First-principles data

According to an optimally tuned hybrid (PBE-based), indium aluminum antimonide (InAlSb2) (P-4m2) has a tuned short-range Fock exchange fraction α of 27.5 % and a second central moment of the Wannier function used in the tuning procedure of 4.33 Å².
According to an optimally tuned hybrid (PBE-based), gallium vanadium oxide (GaV3O9) (C2/c) has a tuned short-range Fock exchange fraction α of 20.8 % and a second central moment of the Wannier function used in the tuning procedure of 1.05 Å².
According to an optimally tuned hybrid (PBE-based), Li3CuGa4Si8O24 (P1) has a tuned short-range Fock exchange fraction α of 38.3 % and a second central moment of the Wannier function used in the tuning procedure of 1.28 Å².
At the an optimally tuned hybrid (PBE-based) level, Mg2Sn2AsP3 (C2) shows a tuned short-range Fock exchange fraction α of 23.5 % and a second central moment of the Wannier function used in the tuning procedure of 2.91 Å².
According to an optimally tuned hybrid (PBE-based), Ca7Mg2Te4Se5 (Imm2) has a tuned short-range Fock exchange fraction α of 41.4 % and a second central moment of the Wannier function used in the tuning procedure of 2.99 Å².
According to an optimally tuned hybrid (PBE-based), calcium yttrium hafnium selenide (CaY2HfSe6) (Fdd2) has a tuned short-range Fock exchange fraction α of 35.7 % and a second central moment of the Wannier function used in the tuning procedure of 2.61 Å².
At the an optimally tuned hybrid (PBE-based) level, potassium copper telluride (KCuTe) (P6_3/mmc) shows a tuned short-range Fock exchange fraction α of 40.5 % and a second central moment of the Wannier function used in the tuning procedure of 3.11 Å².
According to an optimally tuned hybrid (PBE-based), CdBe4Te5 (I-4m2) has a tuned short-range Fock exchange fraction α of 36.2 % and a second central moment of the Wannier function used in the tuning procedure of 3.31 Å².
According to an optimally tuned hybrid (PBE-based), FeSi-type RuSi (P213) has a tuned short-range Fock exchange fraction α of 4.7 % and a second central moment of the Wannier function used in the tuning procedure of 3.82 Å².
At the an optimally tuned hybrid (PBE-based) level, lithium lanthanum indium selenide (Li2LaInSe4) (I-42m) shows a tuned short-range Fock exchange fraction α of 33.1 % and a second central moment of the Wannier function used in the tuning procedure of 2.37 Å².
According to an optimally tuned hybrid (PBE-based), rubidium indium oxide (RbInO2) (Pbca) has a tuned short-range Fock exchange fraction α of 24.9 % and a second central moment of the Wannier function used in the tuning procedure of 1.28 Å².
According to an optimally tuned hybrid (PBE-based), magnesium aluminum oxide (MgAl10O16) (R3m) has a tuned short-range Fock exchange fraction α of 36.9 % and a second central moment of the Wannier function used in the tuning procedure of 0.82 Å².